formula  case  functional  result
metathesis reaction Hf(CH₃)₂Cl₂ + Al(CH₃)₃ → Hf(CH₃)₃Cl + Al(CH₃)₂Cl in the gas phase  -  ωB97X-D3(BJ)  new Hf–C bond length in the first product 2.20 angstrom; Mayer's bond order for the new hafnium-carbon bond in the first-listed product 1.03; partial atomic charge (Hirshfeld) on Hf in product 1 0.76 e; distance between the newly bonded Al and Cl atoms in the second product 2.11 angstrom; MBO of the newly formed Al–Cl bond in product 2 1.14; Hirshfeld partial charge q(Al) in the second product 0.58 e
the gas-phase reaction HfCp2Cl2 + SiH(OSiH3)3 → HfHCpCl2 + Si(OSiH3)3(cyclo[CHCHCHCHCH])  second reactant: a molecular model of a hydride; surface modeled: silica  ωB97X-D3(BJ)  length of the reacting Hf–C bond in the first reactant 2.48 angstrom; Mayer's bond order for the reacting hafnium-carbon bond in the first-listed reactant 1.80; atomic charge of Hf in the first reactant from Hirshfeld population analysis 0.51 e; Si–H bond length (reacting bond, second reactant) 1.47 angstrom; Si–H Mayer bond order in the second reactant (reacting bond) 0.97; reaction-site Si charge in the second reactant from Hirshfeld population analysis 0.56 e
gas-phase reaction Hf(CH3O)(MeCp)2(CH3) + B(OH)(OSiH3)2 → Hf(OB(OSiH3)2)(CH3O)(MeCp)2 + CH4  second reactant: a molecular model of boron's hydroxyl; surface modeled: silica  ωB97X-D3(BJ)  length of the reacting Hf–C bond in the first reactant 2.27 angstrom; Mayer's bond order for the reacting hafnium-carbon bond in the first-listed reactant 1.07; atomic charge of Hf in the first reactant from Hirshfeld population analysis 0.56 e; H–O bond length (reacting bond, second reactant) 0.96 angstrom; H–O Mayer bond order in the second reactant (reacting bond) 0.91
the gas-phase ligand exchange Hf(CH3)3Cl + Al(CH3)3 → Hf(CH3)4 + Al(CH3)2Cl  -  ωB97X-D3(BJ)  new Hf–C bond length in the first product 2.22 angstrom; Mayer's bond order for the new hafnium-carbon bond in the first-listed product 1.01; partial atomic charge (Hirshfeld) on Hf in product 1 0.80 e; distance between the newly bonded Al and Cl atoms in the second product 2.11 angstrom; MBO of the newly formed Al–Cl bond in product 2 1.14; Hirshfeld partial charge q(Al) in the second product 0.58 e